First-principles data

When rhombohedral InAl2GaO6 (No. 146) is calculated with DFT (PBE) (remark: doubtful: it includes the strain energy of another functional's geometry), the mixing energy relative to InAl3O6 and InGa3O6 in the R3 structure is 12.93 meV atom⁻¹. When InAlGa2O6 (R3) is calculated with RPBE+D3 (remark: doubtful: it includes the strain energy of another functional's geometry), the mixing energy relative to InAl3O6 and InGa3O6 in the R3 structure is 4.365 meV atom⁻¹.